DD-RSH-CAM run on monoclinic As1 Cl2 F1 (Cm) finished: calculated bandgap energy = 6.21 eV
HSE06 run on ZrIrPb (P-62m) finished: formation energy = -0.56 eV/atom